reaction Al(CH₃)₂Cl(g) + SiH₂Cl₂(g) → Al(SiHCl₂)(CH₃)Cl(g) + CH₄(g) by PW6B95-D3(BJ)//ωB97X-D3(BJ) (remark: not checked against measurements) → reaction enthalpy at 298 K -4.7 kJ/mol
amorphous Al₂O₃ with 7.2 F atoms/nm², surface Al atom (bonded to F and 3 O; 1.6 Å below the adsorbate-free surface's top heavy atom) beside intact adsorbed AlCl3, coverage 0.90 per nm² by r2SCAN ΔSCF on r2SCAN+rVV10 geometries (remark: its lab check passed, but had no case like this; one small patch, and a learned potential made the glass; the surface is metastable, as it has a lower form; a bond of the surface opens) → core-level Al 2p3/2 binding-energy shift (relative to the substrate's own line) -0.18 eV, initial-state part of the Al 2p3/2 shift (relative to the substrate's own line) -0.58 eV, final-state (screening) part of the Al 2p3/2 shift (relative to the substrate's own line) 0.40 eV
amorphous WO₃, OH coverage 4.1 nm⁻² (native WOx model), reaction OH* + AcOH → OAc* + H2O (AcOH = acetic acid), 1.46 nm² cell, gas at 10 Pa by transition-state theory on HSE06-D3(BJ)//r2SCAN+rVV10 (remark: r2SCAN+rVV10 missed its lab check on sticking probabilities; from a constrained structure, not a true saddle; one patch of a glass that a learned potential made; with estimated vibrations) → Arrhenius activation energy of the reaction from the adsorbed state (250 °C) 1.09 eV, log10 of the rate constant of the reaction from the adsorbed state in s⁻¹ (250 °C) 3.5, log10 of the reaction probability per collision (250 °C) -5.6
monoclinic HfO2 (space group P21/c), Sr on Hf's site, net spin 1 μB at charge -1 and 0 μB at charge -2 by r²SCAN (remark: one charge is never the lowest (negative U); the host also self-traps holes; from an extrapolated curve; such barriers missed their lab check, and real ones can be far lower) → classical capture barrier from the configuration-coordinate curves (hole capture at charge -2) 0.07 eV, Marcus capture barrier (hole capture at charge -2) 0.11 eV
amorphous SiO2 with 4.1 OH per nm², tricarbonyl(trimethylenemethane)ruthenium adsorbed on a full inhibitor layer of (tert-butyl)(dimethylamino)dimethylsilane (bound by SiMe2(tBu)(NMe2) + H* → SiC6H15* + C2H7N; 2.1 per nm²), 1.45 nm² cell, gas at 10 Pa by transition-state theory on ωB97M-V//r2SCAN+rVV10 (remark: not checked against measurements; one patch of a glass that a learned potential made; the slab has a lower form; with estimated vibrations) → log10 of the equilibrium fractional coverage by the intact molecule, ignoring reactions (250 °C) -7.4
gas-phase electron-impact dissociative ionization BHI + e⁻ → H⁺ + BI + 2e⁻ by r2SCAN-D4//ωB97X-D3(BJ) (remark: not checked against measurements) → thermochemical threshold energy at 0 K 16.79 eV
wurtzite BeO (space group P63mc), vacancy on O's site, charge +2, no free-carrier scattering, averaged over directions by r2SCAN + T-matrix and Boltzmann transport (remark: this method missed its lab check on dopants that give free carriers; the defect's scattering is probably a little low; a lower structure may have been missed; this charge state may not be the stable one) → lattice thermal conductivity at 300 K (1e17 defects/cm³) 353 W/(m K), lattice thermal conductivity at 300 K (1e18 defects/cm³) 347 W/(m K), lattice thermal conductivity at 300 K (1e19 defects/cm³) 302 W/(m K), lattice thermal conductivity at 300 K (1e20 defects/cm³) 158 W/(m K), lattice thermal conductivity at 300 K (1e21 defects/cm³) 51.3 W/(m K)
clean ruthenium (0001) surface, reaction Hf(NMe2)4 → C8H23HfN4* + H* (by C-H scission; Hf(NMe2)4 = tetrakis(dimethylamido)hafnium) at a full inhibitor layer of ethanethiol (bound by EtSH → C2H5S* + ½ H2; 6.3 per nm²), 1.57 nm² cell by r2SCAN+rVV10 (remark: not checked against measurements) → transition-state energy (relative to the separated reactants) 2.14 eV, activation barrier (from the adsorbed state) 2.83 eV, shift of the transition-state energy by the inhibitor (inhibited less uninhibited surface, each at its best site) 5.72 eV
a-Si₃N₄ slab terminated by NH₂ (4.3 nm⁻²) and NH (4.3 nm⁻²), MoO2Cl2 adsorbed on a full inhibitor layer of acetylacetone (enol) (bound by Hacac + NH2* → C5H7O2* + NH3; 3.4 per nm²), less one molecule per cell,, 1.16 nm² cell by transition-state theory on r2SCAN+rVV10 (remark: not checked against measurements; one patch of a glass that a learned potential made; the slab has a lower form; with estimated vibrations) → Arrhenius activation energy of molecular desorption (400 °C) 1.02 eV, log10 of the prefactor of molecular desorption in s⁻¹ (400 °C) 18.4, log10 of the rate constant of molecular desorption in s⁻¹ (250 °C) 8.6, log10 of the rate constant of molecular desorption in s⁻¹ (400 °C) 10.8, log10 of the rate constant of molecular desorption in s⁻¹ (550 °C) 12.2
Si(100)(2×1) with 0.5 ML OH and 0.5 ML H paired on each dimer, with OH confined to one side of the row, C atom (in C5H8O2; bonded to 2 C and O) of reacted acetylacetone (enol) (inserted into a surface Si-Si bond), coverage 0.85 per nm² by r2SCAN ΔSCF on r2SCAN+rVV10 geometries (remark: not checked against measurements; other products may be lower) → core-level C 1s binding-energy shift (relative to C bonded to O and 2 C in gaseous Hacac, 1.31, 1.38 and 1.49 Å from its heavy neighbours) -2.23 eV, initial-state part of the C 1s shift (relative to C bonded to O and 2 C in gaseous Hacac, 1.31, 1.38 and 1.49 Å from its heavy neighbours) -0.56 eV, final-state (screening) part of the C 1s shift (relative to C bonded to O and 2 C in gaseous Hacac, 1.31, 1.38 and 1.49 Å from its heavy neighbours) -1.67 eV
the reaction C2H4* → 2 CH2* on Al-terminated RuAl(100) by r2SCAN+rVV10//rev-vdW-DF2 (remark: not checked against measurements) → reaction energy (each species adsorbed separately) 0.88 eV
O vacancy with added H near the amorphous HfO₂/amorphous In₃GaZn₂O₈ interface, 0.5 Å into the amorphous In3GaZn2O8 from interface 2 by HSE (remark: one site in one model; the defect moves or rebonds away from this site; a lower structure may be missing; the passivant doesn't stay bonded at the defect; includes a wider rearrangement of the stack; not checked against measurements) → binding energy (positive if bound) relative to a free H atom (Fermi level at the VBM of amorphous In3GaZn2O8) 4.83 eV, binding energy (positive if bound) relative to a free H atom (Fermi level at mid-gap of amorphous In3GaZn2O8) 3.70 eV, binding energy (positive if bound) relative to a free H atom (Fermi level at the CBM of amorphous In3GaZn2O8) 2.57 eV
In₂O₃ in the amorphous state, In atom (bonded to 5 O; 3.65 Å from the defect) at an O vacancy holding one H (charge +1; as H on metal; the missing O was bonded to 3 In; nearest metals In at 2.3 Å, In at 2.7 Å, In at 2.8 Å, In at 2.8 Å and In at 3.6 Å) by r²SCAN (remark: not checked against measurements; a learned potential made the glass; without the cell's charged background, about 0.2 eV higher per unit of positive charge; with the core hole its sign may differ) → initial-state In 1s binding-energy shift (relative to its element's mean in the defect-free film) 0.33 eV, initial-state In 1s binding-energy shift (relative to the same atom without the defect) 0.02 eV
amorphous InGaZnO₄ with a low mass density of 5.53 g cm⁻³, Ga atom (bonded to 4 O; 3.84 Å from the defect) at an O vacancy holding one H (charge +1; as H on metal; the missing O was bonded to 2 In and 1 Ga; nearest metals In at 2.1 Å, In at 2.2 Å, Ga at 2.9 Å, Zn at 3.8 Å and Zn at 4.1 Å) by r²SCAN (remark: such values missed their lab check; a learned potential made the glass) → quadrupole coupling C_Q of ⁷¹Ga -23.7 MHz, field-gradient asymmetry η 0.51
O vacancy near the interface of HfO₂ on SiO₂ on Si(001), 0.3 Å into the Si from interface 1, the upper (001) face of Si against SiO2, total charge 0, reaction: Si-Si + HF → Si-F + H-Si by HISS (remark: one path at one site in one model; not checked against measurements) → reaction energy (final less initial state) -0.45 eV
4H-SiC (space group P63mc), Co on Si's site, on the hexagonal site of Si, net spin 1 μB at charge 0 and 2 μB at charge -1, in a metastable form at charge -1 by DD-r2SCAN (remark: such barriers missed their lab check, and real ones can be far lower) → Marcus capture barrier (electron capture at charge 0) 2.24 eV, Marcus capture barrier (hole capture at charge -1) 0.85 eV
aqueous cleavage of the Si-N bond of Si(NHSiH3)3-NH2 (a cluster model of silicon nitride) by H2O2 (keeping its O-O bond), 3 further explicit waters, etchant at 1 mol/L, associative path by r2SCAN-D4/SMD//B3LYP-D4 (remark: this method missed its lab check) → Gibbs energy of the reactant complex relative to the separated reactants (25 °C) 15.5 kJ/mol, Gibbs energy of the first transition state relative to the separated reactants (Si-O forms, 25 °C) 44.2 kJ/mol, Gibbs energy of the intermediate relative to the separated reactants (adduct, 25 °C) 5.2 kJ/mol, Gibbs energy of the second transition state relative to the separated reactants (Si-N breaks, 25 °C) 11.6 kJ/mol, Gibbs energy of the product complex relative to the separated reactants (25 °C) -32.5 kJ/mol
gaseous RuO2(OH)⁺, cation of: hydroxodioxoruthenium by ωB97M-V//ωB97X-D3(BJ) → ground-state spin multiplicity 1
Bi-doped SiGe (F-43m, 2.2×10²⁰ cm⁻³, 0.926% of Ge sites substituted), ordered alloy, periodic array of neutral dopants, at the undoped r2SCAN lattice, no spin-orbit coupling by TASK on r2SCAN geometries (remark: not checked against measurements) → energy of the conduction valley at L relative to the band edge (undoped host) 0.541 eV, change on doping in the energy of the conduction valley at L relative to the band edge 0.013 eV
bare W(110) versus amorphous Si₃N₄ with surface densities of 4.3 nm⁻² NH₂ and 4.3 nm⁻² NH, initial uptake of tetrakis(dimethylamido)hafnium after the inhibitor 1,3-dimethylimidazol-2-ylidene (100 Pa; a layer with a one-molecule gap in each cell wherever it stays), precursor at 10 Pa by transition-state theory on rev-vdW-DF2//r2SCAN+rVV10 (no better than guessing on published processes) (remark: this method missed its lab check on sticking probabilities; first steps on ideal surfaces, not a film's selectivity; one patch of a glass that a learned potential made; the slab has a lower form; this approach missed its lab check on selectivity; uptake on W(110) is rough) → log10 of the uptake rate on W(110) over that on Si3N4 (150 °C) -4.5, log10 of the uptake rate on W(110) over that on Si3N4 (250 °C) -3.7, log10 of the uptake rate on W(110) over that on Si3N4 (350 °C) -3.1
MgO in the B1 (NaCl) phase, (001) film at +1% biaxial strain, space group I4/mmm by HSE06 on r2SCAN+rVV10 geometries (remark: not checked against measurements) → calculated band gap 6.49 eV
In2Bi (space group P63/mmc), r2SCAN structure by PBEsol + Boltzmann transport with a constant mean free path (remark: the same calculation in r2SCAN missed its lab check; without dispersion, so weakly bound layers or chains may lie too far apart) → apparent carrier density from the size of the mean Hall coefficient at 295 K 1.58 ×10²² cm⁻³, Hall mobility at 295 K per nm of mean free path 3.04 cm²/(V s)
gaseous bis(1-dimethylamino-2-methyl-2-propoxo)tin (Sn(dmamp)2), Sn atom (bonded to 2 O and 2 N), isolated molecule by r2SCAN+rVV10 → shortest bond length Sn-O 2.05 Å, longest bond length Sn-O 2.06 Å, shortest bond length Sn-N 2.52 Å, longest bond length Sn-N 2.54 Å
wurtzite ZnO doped with 16.7% Mg on the cation sites, (0001) film at 0% biaxial strain, one quasi-random Zn40Mg8O48 cell, single domain by r²SCAN (remark: not checked against measurements) → elastic constant C11 208 GPa, elastic constant C12 124 GPa, elastic constant C13 109 GPa, elastic constant C33 210 GPa, elastic constant C44 41 GPa